DFT results

With RPBE//rev-vdW-DF2, we obtain for the dissociation of adsorbed AlH(dmap) into adsorbed AlH and adsorbed dmap on Ni(111) (dmap: 1-dimethylamino-2-propoxide) (remark: DFT didn't follow the whole path) a transition-state energy relative to the adsorbed reactant of 0.28 eV. With r²SCAN with semicore states, we obtain for a Ga atom (bonded to 4 O at 1.81 to 1.89 Å) in a-InGaZnO (In:Ga:Zn = 1:3:2) (sample 6, generated by quenching, no defect introduced) (remark: such values missed their lab check; a learned potential made the glass) a nuclear quadrupole coupling constant C_Q of ⁷¹Ga of 12.1 MHz. Calculations on a copper substitutional on niobium (CuNb) in ferroelectric LiNbO₃ in R3c with HSE06 (remark: this method missed its lab check on levels) yield a zero-phonon line for electron capture in charge state -2 of 3.02 eV, a dFC (electron capture, initial charge state -2) of 1.07 eV, an average phonon energy ⟨ħω⟩ for electron trapping at a defect of charge -2 of 82 meV, a lower bound on the Huang–Rhys factor S for electron capture in charge state -2 of 13.1, a classical barrier for electron capture by multiphonon emission at a center of charge -2 of 0.89 eV and a peak emission energy Eem for electron capture at charge -2 (if radiative) of 1.95 eV. Calculations on hexagonal Co in P6₃/mmc ((112̄2)[1̄1̄23] shear loading, all other σij = 0) with r2SCAN (remark: not checked against measurements; the functionals may not fail in the same way; this functional wrongly puts hcp cobalt above fcc, which may make its peak early) yield an engineering shear strain γ at the ideal shear strength of 8.8 %.